First-principles data

With transition-state theory on optB88-vdW//r2SCAN+rVV10, we obtain for the reaction MoO2Cl2 → MoO2Cl* + Cl* at a full inhibitor layer of pyridine (bound by pyridine → pyridine*; 2.5 per nm²) on bare Ru(0001) (1.57 nm² cell, gas at 10 Pa) (remark: not checked against measurements; a lower path may exist; from a constrained structure, not a true saddle; the inhibitors move aside, over an unknown barrier; the top may be a constrained point on the way into the layer; with estimated vibrations) an Ea(from adsorbed state, 400 °C) in the Arrhenius rate law of 1.40 eV, a log10 k_fwd (k_fwd in s⁻¹, adsorbed reactant) at 400 °C of 2.7, a decadic logarithm of the reverse reaction rate constant, k in s⁻¹, at 400 °C of -3.6 and a log10 of the reaction probability per surface collision at 400 °C of -1.2.

Calculations on the reaction Ru(EtCp)2 → C14H17Ru* + H* (by C-H scission, on the surface's metal atoms; Ru(EtCp)2 = bis(ethylcyclopentadienyl)ruthenium) at a full inhibitor layer of 1,3-dimethylimidazol-2-ylidene (bound by IMe → C5H7N2* + ½ H2; 3.4 per nm²), less one molecule per cell, on clean (100) surface of TiN (1.78 nm² periodic slab, gas held at 10 Pa) with transition-state theory on optB88-vdW//r2SCAN+rVV10 (remark: not checked against measurements; a higher saddle may lie on the way; an unconfirmed saddle; with estimated vibrations) yield an Ea(from adsorbed state, 250 °C) in the Arrhenius rate law of 1.83 eV, a log10 k_fwd (k_fwd in s⁻¹, adsorbed reactant) at 250 °C of -4.1 and a log10 of the reaction probability per surface collision at 250 °C of -12.3.

Calculations on the reaction HfCl4 → HfCl3* + Cl* (opening one of the surface's Si-O bonds) on amorphous SiO2 with 4.1 Si-CH3 per nm² (1.45 nm² cell, gas at 10 Pa) with transition-state theory on rev-vdW-DF2//r2SCAN+rVV10 (remark: this method missed its lab check on sticking probabilities; an unconfirmed saddle; may include the release of crowding strain; one patch of a glass that a learned potential made; the slab may have a lower form; with estimated vibrations) yield an Ea(from adsorbed state, 250 °C) in the Arrhenius rate law of 1.82 eV, a log10 k_fwd (k_fwd in s⁻¹, adsorbed reactant) at 250 °C of -4.3, a decadic logarithm of the reverse reaction rate constant, k in s⁻¹, at 250 °C of -9.7 and a log10 of the reaction probability per surface collision at 250 °C of -14.8.

Calculations on the reaction [C2H5O]* + Mo(CO)6 → [C2H5O]Mo(CO)5* + CO at a full inhibitor layer of ethanol (bound by EtOH + OH* → C2H5O* + H2O; 5.4 per nm²) on amorphous Al2O3 with 7.2 OH per nm² (1.11 nm² cell, gas at 10 Pa) with transition-state theory on optB88-vdW//r2SCAN+rVV10 (remark: not checked against measurements; one patch of a glass that a learned potential made; the slab has a lower form; with estimated vibrations) yield an Ea(from adsorbed state, 250 °C) in the Arrhenius rate law of 1.76 eV, a log10 k_fwd (k_fwd in s⁻¹, adsorbed reactant) at 250 °C of -4.7, a decadic logarithm of the reverse reaction rate constant, k in s⁻¹, at 250 °C of 13.0 and a log10 of the reaction probability per surface collision at 250 °C of -14.8.

With transition-state theory on ωB97M-V//r2SCAN+rVV10, we obtain for the reaction C2H3O2* + H2O → AcOH + OH* at a full inhibitor layer of acetic acid (bound by AcOH + NH2* → C2H3O2* + NH3; 4.3 per nm²) on a-Si3N4 surface bearing 4.3 NH2 groups and 4.3 NH groups per nm² (1.16 nm² periodic slab, gas held at 10 Pa) (remark: r2SCAN+rVV10 missed its lab check on layers' densities and losses; its edge-sharing tetrahedra may be unusually reactive; one patch of a glass that a learned potential made; the saddle covers only part of the step; the slab has a lower form; the top comes before the co-reactant splits) an Ea(from adsorbed state, 250 °C) in the Arrhenius rate law of 0.93 eV, a log10 k_fwd (k_fwd in s⁻¹, adsorbed reactant) at 250 °C of 2.3, a decadic logarithm of the reverse reaction rate constant, k in s⁻¹, at 250 °C of 0.9 and a log10 of the reaction probability per surface collision at 250 °C of -8.8.

Calculations on the reaction C6H9* + H2O → hexyne + OH* at a full inhibitor layer of 3-hexyne (bound by hexyne → C6H9* + ½ H2; 3.4 per nm²) on bare (110) face of tungsten (1.48 nm² periodic slab, gas held at 10 Pa) with transition-state theory on r2SCAN+rVV10 (remark: this method missed its lab check on layers' densities and losses) yield an Ea(from adsorbed state, 250 °C) in the Arrhenius rate law of 0.11 eV, a log10 of the prefactor of the reaction from the adsorbed state in s⁻¹ at 250 °C of 12.4, a log10 k_fwd (k_fwd in s⁻¹, adsorbed reactant) at 250 °C of 11.3, a decadic logarithm of the reverse reaction rate constant, k in s⁻¹, at 250 °C of 4.8, an Ea,des of the gaseous product at 250 °C (Arrhenius) of 3.46 eV and a log10 of the frequency factor for desorption of the gaseous product in s⁻¹ at 250 °C of 20.4.

Calculations on the reaction C4H12NOSi* + H2 → C4H13NOSi + H* at a full inhibitor layer of bis(dimethylamino)dimethylsilane (bound by SiMe2(NMe2)2 + H* → SiC4H12N* + C2H7N; 1.4 per nm²) on Cu2O(100) with 5.6 bridging OH per 100 Å² (model for the native oxide on copper) (1.43 nm² periodic slab, gas held at 10 Pa) with transition-state theory on rev-vdW-DF2//r2SCAN+rVV10 (remark: r2SCAN+rVV10 missed its lab check on layers' densities and losses) yield an Ea(from adsorbed state, 250 °C) in the Arrhenius rate law of 0.88 eV, a log10 k_fwd (k_fwd in s⁻¹, adsorbed reactant) at 250 °C of 2.3, a decadic logarithm of the reverse reaction rate constant, k in s⁻¹, at 250 °C of 12.4 and a log10 of the reaction probability per surface collision at 250 °C of -11.6.

With transition-state theory on rev-vdW-DF2//r2SCAN+rVV10, we obtain for the reaction [C6H13S]* + HfCp(NMe2)3 → NMe2* + [C6H13S]Hf(C5H5)(NMe2)2 (HfCp(NMe2)3 = (cyclopentadienyl)tris(dimethylamido)hafnium) at a full inhibitor layer of hexanethiol (bound by HexSH → C6H13S* + ½ H2; 6.1 per nm²) on bare (111) face of copper (1.48 nm² periodic slab, gas held at 10 Pa) (remark: not checked against measurements; a structure isn't fully relaxed; a surface atom is drawn up, over an unknown barrier; from a constrained structure, not a true saddle; with estimated vibrations) an Ea(from adsorbed state, 250 °C) in the Arrhenius rate law of 3.34 eV, a log10 k_fwd (k_fwd in s⁻¹, adsorbed reactant) at 250 °C of -19.5 and a log10 of the reaction probability per surface collision at 250 °C of -35.6.

Calculations on the reaction [C4H9O]* + Ru(tmm)(CO)3 → [C4H9O]Ru(tmm)(CO)2* + CO (Ru(tmm)(CO)3 = tricarbonyl(trimethylenemethane)ruthenium) at a full inhibitor layer of butanal (bound by butanal + H* → C4H9O*; 3.0 per nm²) on m-ZrO2(-111) hydroxylated with 4.5 bridging OH nm⁻² (1.33 nm² periodic slab, gas held at 10 Pa) with transition-state theory on HSE06-D3(BJ)//r2SCAN+rVV10 (remark: not checked against measurements; an unconfirmed saddle; with estimated vibrations) yield an Ea(from adsorbed state, 250 °C) in the Arrhenius rate law of 2.15 eV, a log10 k_fwd (k_fwd in s⁻¹, adsorbed reactant) at 250 °C of -7.5, a decadic logarithm of the reverse reaction rate constant, k in s⁻¹, at 250 °C of 12.7 and a log10 of the reaction probability per surface collision at 250 °C of -20.2.

With transition-state theory on r2SCAN+rVV10, we obtain for the reaction O-H* + Hf(MeCp)2Me(OMe) → O-Hf(MeCp)2Me* + MeOH (Hf(MeCp)2Me(OMe) = methoxo(methyl)bis(methylcyclopentadienyl)hafnium) at a full inhibitor layer of bis(dimethylamino)dimethylsilane (bound by SiMe2(NMe2)2 + H* → SiC4H12N* + C2H7N; 1.7 per nm²) on amorphous HfO2 with 6.7 OH per nm² (1.19 nm² cell, gas at 10 Pa) (remark: not checked against measurements; a surface atom is drawn up, over an unknown barrier; from a constrained structure, not a true saddle; one patch of a glass that a learned potential made; with estimated vibrations) an Ea(from adsorbed state, 250 °C) in the Arrhenius rate law of 1.89 eV, a log10 of the prefactor of the reaction from the adsorbed state in s⁻¹ at 250 °C of 10.8, a log10 k_fwd (k_fwd in s⁻¹, adsorbed reactant) at 250 °C of -7.4 and a log10 of the reaction probability per surface collision at 250 °C of -20.6.

Calculations on the reaction Ta(NMe2)5 → TaC8H23N4* + C2H6N* + H* (in which further bonds part too; Ta(NMe2)5 = pentakis(dimethylamido)tantalum) on bare Mo(110) (1.12 nm² cell, gas at 10 Pa) with transition-state theory on rev-vdW-DF2//r2SCAN+rVV10 (remark: this method missed its lab check on sticking probabilities; a lower path may exist; other bonds change too; the adsorbed molecule has a nearly broken bond) yield an Ea(from adsorbed state, 250 °C) in the Arrhenius rate law of 0.11 eV and a log10 k_fwd (k_fwd in s⁻¹, adsorbed reactant) at 250 °C of 12.3.